Computed values

- orthorhombic AsClF2(120) surface (Ama2): DFT-r2SCAN surface energy σ 0.05 J m-2
- cubic calcium palladium oxide CaPd3O4(221) surface (Pm-3n): DFT-r2SCAN surface energy σ 1.62 J m-2
- tetragonal Nb-Ga compound Nb5Ga3(210) surface (I4/mcm): DFT-r2SCAN surface energy σ 2.41 J m-2
- ZrRu3C (Pm-3m), (100) surface: DFT-r2SCAN surface energy σ 2.58 J m-2
- tetragonal strontium mercury bromide SrHgBr4(110) surface (I41/a): DFT-r2SCAN surface energy σ 0.19 J m-2
- hexagonal Zr-Ru-Ga compound Zr2RuGa3(10-11) surface (P63/mmc): DFT-r2SCAN surface energy σ 1.75 J m-2
- monoclinic strontium vanadium selenide SrVSe3(11-1) surface (P21): DFT-r2SCAN surface energy σ 0.25 J m-2
- trigonal strontium tantalum oxide Sr5Ta4O15(01-12) surface (P-3m1): DFT-r2SCAN surface energy σ 1.14 J m-2
- monoclinic SrLaMgSbO6(11-3) surface (Pc): DFT-r2SCAN surface energy σ 1.41 J m-2
- orthorhombic Ba-Pd-Sn compound Ba2Pd2Sn(112) surface (Immm): r2SCAN+rVV10 surface energy σ 0.75 J m-2
- K5Hg2Te5 (C2/m), (11-1) surface: r2SCAN+rVV10 (remark: perhaps lowered by a distortion) surface energy σ 0.23 J m-2
- CsPbLaF6 (P3), (10-11) surface: DFT-r2SCAN surface energy σ 0.37 J m-2
- cubic V-Re compound V3Re(211) surface (Fm-3m): DFT-r2SCAN surface energy σ 3.24 J m-2
- Ta3Cr8Al (P3m1), (10-10) surface, no spin: DFT-r2SCAN surface energy σ 3.22 J m-2
- orthorhombic scandium hafnium silicide ScHfSi2(100) surface (Amm2): DFT-r2SCAN surface energy σ 1.66 J m-2
- benitoite-type BaSi4O9(10-12) surface: DFT-r2SCAN surface energy σ 1.22 J m-2
- hexagonal manganese iron arsenide MnFeAs(11-22) surface (P-62m): DFT-r2SCAN surface energy σ 1.09 J m-2
- SrZrTeO6 (P312), (0001) surface: DFT-r2SCAN (remark: may be polar) surface energy σ 1.89 J m-2
- cubic strontium platinum germanide SrPtGe(110) surface (P213): r2SCAN+rVV10 surface energy σ 1.13 J m-2
- tetragonal silver zinc indium telluride AgZn2InTe4(102) surface (I-42m): r2SCAN+rVV10 surface energy σ 0.42 J m-2
- scheelite-type strontium molybdate(VI) (I41/a), (101) slab: DFT-r2SCAN surface energy σ 0.65 J m-2
- Y4ThN5 (I4/mmm), (112) surface: DFT-r2SCAN surface energy σ 1.30 J m-2
- tetragonal zirconium telluride Zr3Te(001) surface (I-4): DFT-r2SCAN surface energy σ 1.28 J m-2
- tetragonal Hg4Te3Se(114) surface (P-4m2): r2SCAN+rVV10 surface energy σ 0.26 J m-2